Task: estimate the TASK on r2SCAN geometries result for P63mc GaN containing 1.2×10²¹ cm⁻³ of F_N substitutional defects (2.78% of N sites) (periodic array of neutral dopants, at the undoped r2SCAN lattice, site symmetry m, no spin-orbit coupling) (remark: not checked against measurements; another form is close in energy, and other methods may prefer it).
Answer: calculated gap between occupied and unoccupied bands of the doped supercell at the sampled k-points 1.910 eV

Q: What does HSE06 on r2SCAN geometries give for silicon (space group Fd-3m) substitutionally doped with cadmium to 7.7×10²⁰ atoms/cm³ (1.56 atomic percent) (periodic array of neutral dopants, at the undoped r2SCAN lattice, no spin-orbit coupling) (remark: not checked against measurements; a negative gap means that bands overlap; its carriers are neither clearly free nor bound)?
A: The calculated gap between occupied and unoccupied bands of the doped supercell at the sampled k-points is -0.388 eV.